{"formula": "Pt₃GeS₄", "sg": "Pmm2, no. 25", "case": "same cell size and shape as Ni₃GeS₄", "xc": "r²SCAN", "mean distance to the closest neighbouring atom [Å]": 2.197, "average Pt-site bond length (4 nearest neighbors) [Å]": 2.279}
{"formula": "AlFeSi₂", "sg": "Cmcm, no. 63", "case": "uniaxial ε_[001] = +4.5%, ε_⊥ = 0", "xc": "r²SCAN", "mean distance to the closest neighbouring atom [Å]": 2.377, "min. Al–1NN distance [Å]": 2.362, "largest Al–ligand distance in the first coordination shell [Å]": 2.897}
{"formula": "Ga₅NiEr", "sg": "P4/mmm, no. 123", "case": "same cell size and shape as ScNiGa₅", "xc": "GGA-PBEsol", "mean distance to the closest neighbouring atom [Å]": 2.546, "average Er-site bond length (14 nearest neighbors) [Å]": 2.923}
{"formula": "TiGeO₄", "sg": "Cmmm, no. 65", "case": "same cell size and shape as SnGeO₄", "xc": "r²SCAN", "mean distance to the closest neighbouring atom [Å]": 1.959, "average Ti-site bond length (6 nearest neighbors) [Å]": 2.003}
{"formula": "Ga3Al4N3As4", "sg": "Imm2", "case": "+2.25% shear strain between [010] and [001]", "xc": "r²SCAN", "mean distance to the closest neighbouring atom [Å]": 2.159, "min. Al–1NN distance [Å]": 2.009, "largest Al–ligand distance in the first coordination shell [Å]": 2.391}
{"formula": "VOCl", "case": "2D slab, ε_biax = +2.4% in plane", "xc": "r²SCAN", "mean distance to the closest neighbouring atom [Å]": 2.125, "thickness t measured between outermost atomic centres [Å]": 5.104, "min. Cl–1NN distance [Å]": 2.389, "largest Cl–ligand distance in the first coordination shell [Å]": 2.389}
{"formula": "B1 ZnO", "case": "uniaxial ε_[111] = -1.5%, ε_⊥ = 0", "xc": "HSE", "mean distance to the closest neighbouring atom [Å]": 2.127, "min. Zn–1NN distance [Å]": 2.127, "largest Zn–ligand distance in the first coordination shell [Å]": 2.127}
{"formula": "rhombohedral S", "sg": "R-3", "case": "+2.25% biaxial strain in the (0001) plane, other dimensions held", "xc": "HSE06+D3", "mean distance to the closest neighbouring atom [Å]": 2.045, "min. S–1NN distance [Å]": 2.045, "largest S–ligand distance in the first coordination shell [Å]": 2.045}
{"formula": "rhombohedral BN", "case": "shear strain of +4.5% between the [1-100] and [11-20] directions", "xc": "r2SCAN+rVV10", "mean distance to the closest neighbouring atom [Å]": 1.427, "min. B–1NN distance [Å]": 1.427, "largest B–ligand distance in the first coordination shell [Å]": 1.461}
{"formula": "Nb3Ti4Ge4", "sg": "Immm", "case": "on the lattice of Nb3Co4Ge4", "xc": "r²SCAN", "mean distance to the closest neighbouring atom [Å]": 2.402, "average Ti-site bond length (10 nearest neighbors) [Å]": 2.590}
{"formula": "NbTaSi₃C₅", "sg": "P3m1, no. 156", "case": "uniaxial ε_[1-100] = +2%, ε_⊥ = 0", "xc": "r²SCAN", "mean distance to the closest neighbouring atom [Å]": 1.947, "min. C–1NN distance [Å]": 1.900, "largest C–ligand distance in the first coordination shell [Å]": 2.153}
{"formula": "Cd₄ZnSe₂Te₃", "sg": "Cm, no. 8", "case": "same cell size and shape as ZnHg₄Se₂Te₃", "xc": "r²SCAN", "mean distance to the closest neighbouring atom [Å]": 2.669, "average Cd-site bond length (4 nearest neighbors) [Å]": 2.783}
{"formula": "NiLuC₂", "sg": "P4/nmm, no. 129", "case": "same cell size and shape as ScNiC₂", "xc": "r²SCAN", "mean distance to the closest neighbouring atom [Å]": 1.768, "average Lu-site bond length (5 nearest neighbors) [Å]": 2.351}
{"formula": "Hf₂S₂SeTe", "sg": "P2₁/m, no. 11", "case": "same cell size and shape as Pt₂S₂SeTe", "xc": "GGA-PBEsol", "mean distance to the closest neighbouring atom [Å]": 2.521, "average Hf-site bond length (6 nearest neighbors) [Å]": 2.590}
{"formula": "NiMnSrSi₂", "sg": "C2, no. 5", "case": "same cell size and shape as SrMnNiGe₂", "xc": "GGA-PBEsol", "mean distance to the closest neighbouring atom [Å]": 2.488, "average Si-site bond length (4 nearest neighbors) [Å]": 2.320}
{"formula": "NbTi₃", "sg": "Pmmn, no. 59", "case": "shear strain of +0.75% between the [100] and [010] directions", "xc": "r²SCAN", "mean distance to the closest neighbouring atom [Å]": 2.759, "min. Ti–1NN distance [Å]": 2.748, "largest Ti–ligand distance in the first coordination shell [Å]": 3.048}